First-principles data

CrPd14Te [P4/mmm], neutral Te-on-Pd antisite (site 1 of 5), 32-atom cell, from the pure elements by DFT (PBEsol) -> formation energy -0.88 eV